Simulation summary

At the r²SCAN level, oxygen interstitial close to the amorphous HfO2/amorphous InGa3Zn2O8 interface (0.1 Å into the amorphous HfO2 from interface 2, bonded to 1 In + 2 O at charge +2, bonded to 2 Ga + 1 In + 1 Zn at charge -2) (remark: one site in one model; a metastable level in HSE06; the glass itself may hold the carrier; the defect moves or rebonds away from this site; the same calculation in HSE06 missed its lab check) shows a transition level above valence band of amorphous InGa3Zn2O8 (-1/-2) of 0.85 eV.